Computed values

Formula	Symmetry	Theory	Remark	Energy relative to the ordered P-1 structure [meV per atom]
SnSiGe2O8	C2/c	RPBE	doubtful: it includes the strain energy of another functional's geometry	0.058